DFT-r2SCAN gives Na2CsH3 (No. 71) a V/N of 19.6 Å3/atom.
DFT-r2SCAN gives the (110) surface of ScRu2Bi (Fm-3m) (9.1 Å film) an E_surf of 1.59 J/m2.
DFT-r2SCAN predicts that the RhIr2(0 0 1) surface (No. 71) (8.1 Å film) has an average nearest-neighbor distance of 2.587 Å, a geometric slab thickness excluding atomic radii of 6.482 Å and a separation of the closest pair of atoms of 2.564 Å.
DFT-PBEsol gives Ni2Zr2GeSb (No. 122) (remark: without LO-TO splitting) a highest Γ-point phonon frequency of 257 cm⁻¹.
TM predicts that the Ga2MoTi3(1 0 0) surface (No. 65) (8.5 Å film) has an E_vac − EF of 4.54 eV.
rev-vdW-DF2 gives TaZrHf2S8 (No. 10) an electronic DOS in a window of about ±0.4 eV centered on the Fermi energy of 0.279 states/eV per atom.
DFT-PBEsol predicts that InScSi2O7 (No. 5) has a low-frequency dielectric constant of 9.8.
DFT-HSE06 predicts that Ga substituting for Pt (Ga_{Pt}) (site 5 of 7) in Ag5Pt7 (No. 8) (1 in 21) (remark: doubtful: it includes the strain energy of another functional's geometry) has a substitution energy of -1.62 eV.
DFT-HSE06 predicts that vanadium substituting for Ti in TiHf2SiC4 (No. 156) (1 in 4) has a calculated maximum bandgap in the neighbourhood of the Fermi energy of 1.385 eV, a calculated electronic gap between occupied and empty levels of 0.000 eV and a highest spin moment of any atom of 0.105 μB.
DFT-PBEsol predicts that the Ga2InN2As(11-20) surface (No. 156) (7.1 Å film) has an EA of 4.49 eV.
HSE12s predicts that Al3Ga2CuY3 (No. 157) has an electronic DOS in a window of about ±0.4 eV centered on the Fermi energy of 0.349 states/eV per atom.
DFT (LDA) predicts that PtNb8 (No. 69) has an electronic DOS in a window of about ±0.4 eV centered on the Fermi energy of 0.918 states/eV per atom.
DFT-PBEsol gives a neutral Al-on-Mo antisite (next to 12 Al) in WMo3Cu2Al10 (Cmmm) (32-atom cell, from the pure elements) a formation enthalpy of 2.13 eV.
HISS predicts that Al3Fe5 (No. 65) has an electronic DOS in a window of about ±0.4 eV centered on the Fermi energy of 0.239 states/eV per atom, a spin polarization near the Fermi level of -3.84 % and a highest spin moment of any atom of 3.039 μB.
DFT-PBEsol predicts that the CrNa2F4(0 1 0) surface (No. 14) (14.0 Å film) has an EA of 1.53 eV.
MACE-MPA-0 (machine-learned potential) predicts that Au4YLa (No. 123) has a minimum optical phonon frequency ω_min at the Γ point (imaginary modes negative) of 27.32 cm⁻¹.